Computed values

1. triclinic Zn₄Pb₂Ba₄B₁₄O₃₁ in P1, #1: r²SCAN elastic constant (C44) 16.4 GPa, elastic constant (C55) 16.9 GPa, elastic constant (C66) 42.0 GPa, elastic constant (C14) -0.6 GPa, elastic constant (C15) 16.1 GPa, elastic constant (C16) -5.0 GPa
2. Cs2PdICl3 in Amm2: r2SCAN+rVV10 volume 38.0 Å³ per atom
3. trigonal HfNiTeO₆ in P3̄1c, #163: r2SCAN+U hole mass (in the ab plane) 6.8 m_e, hole mass (along c) 1.7 m_e
4. C14 Laves phase ScTc2 in P63/mmc: r²SCAN mean Bader basin volume (Sc) 10.8 Å³, mean Bader basin volume (Tc) 19.8 Å³
5. Cu3AsSe2S2 in Fmm2: r²SCAN colour CIELAB (L*) 63, colour CIELAB (a*) 2, colour CIELAB (b*) -5, colour CIELAB (C*) 5
6. ZrTa3N6 in P21/m: r²SCAN shear modulus 150 GPa, Young's modulus 386 GPa, Poisson ratio 0.28, density 10.9 g/cm³, hydrostatic bulk modulus 295 GPa, universal anisotropy index 0.21
7. YMn6Sn4Ge2 in P6/mmm: r²SCAN mean Bader basin volume (Y) 15.4 Å³, mean Bader basin volume (Mn) 13.7 Å³, mean Bader basin volume (Sn) 23.4 Å³, mean Bader basin volume (Ge) 20.8 Å³
8. MgCd4Se5 in I-4: r2SCAN+rVV10 bulk over shear modulus 3.57, longitudinal sound speed 3.76 km/s, transverse sound speed 1.70 km/s, mean sound speed 1.91 km/s, Debye temperature 188 K, minimum lattice thermal conductivity 0.43 W/(m K)